- Si on C's site near the interface of SiO2 on the polar faces of 4H-SiC (model 3), 3.0 Å into the 4H-SiC from interface 2, the C face, (000-1), of 4H-SiC against SiO2, at a site bonded to 4 Si: HISS (remark: one site in one model; one charge is only metastable; the same calculation in HSE06 missed its lab check) defect level (+2/+1) above EV of 4H-SiC -0.10 eV